Within r2SCAN meta-GGA, Sc5AgS8 in F-43m, no. 216 is found to have a ΔH_f of -1.98 eV/atom.